## interstitial O near the interface of SiO2 on Si3N4, 2.4 Å into the amorphous Si3N4 from interface 1, bonded to 2 Si at charge 0, bonded to 2 Si at charge -2
r2SCAN meta-GGA results
remark: one site in one model; the same calculation in HSE06 missed its lab check
transition level above valence band of amorphous Si3N4 (0/-2): 1.21 eV